Computed values

Within HSE06, Ga8SbAs7 in F-43m is found to have a theoretical Eg (with SOC) of 0.71 eV, a mass per unit volume of 5.28 g cm⁻³ and an E_hull (compound itself excluded from the hull) of 18 meV atom⁻¹.
Cd7SnP16 in P1 was studied in r2SCANh, where its theoretical Eg (with SOC) equals 1.26 eV, its mass per unit volume equals 4.13 g cm⁻³ and its E_hull (compound itself excluded from the hull) equals 46 meV atom⁻¹.
CuH31I8N8O32 in #1 was studied in HSE06+D3, where its theoretical Eg (with SOC) equals 1.73 eV, its mass per unit volume equals 3.16 g cm⁻³ and its E_hull (compound itself excluded from the hull) equals 368 meV atom⁻¹.
Experiment gives GeS (Pnma) a band gap of 1.65 eV. Within r2SCAN's bands with HSE06's correction to the gap (with spin-orbit coupling), orthorhombic GeS (temperature: 300, carriers: holes, doping: 19) is found to have a theoretical Eg (with SOC) of 1.69 eV.